Computed values

According to r²SCAN, Y2GaSn in #11 has a mean interband ε2 from 800 to 2500 nm of 18. At the r²SCAN level, Co2Ga3 in #164 shows a mean interband ε2 from 800 to 2500 nm of 25. According to r²SCAN, Y2Pd9Zn in P4/mmm has a mean interband ε2 from 800 to 2500 nm of 29. At the r²SCAN level, TaNb4Sn in C2/m shows a mean interband ε2 from 800 to 2500 nm of 48. According to r²SCAN, PdCu5 in #12 has a mean interband ε2 from 800 to 2500 nm of 20. According to r²SCAN, Nb2WCr in P4/mmm has a mean interband ε2 from 800 to 2500 nm of 40. According to r²SCAN, Zr5Sn in Cmmm has a mean interband ε2 from 800 to 2500 nm of 49. At the r²SCAN level, Y2ScCu4Ge2Si2 in Immm shows a mean interband ε2 from 800 to 2500 nm of 19. At the r²SCAN level, Y3Pt7Ga4 in #12 shows a mean interband ε2 from 800 to 2500 nm of 38. According to r²SCAN, Hf2RuIr in Cmcm has a mean interband ε2 from 800 to 2500 nm of 34. At the r²SCAN level, Ca2LaSi4 in Immm shows a mean interband ε2 from 800 to 2500 nm of 23. At the r²SCAN level, Fe5Zn2Ga in #139 shows a mean interband ε2 from 800 to 2500 nm of 51.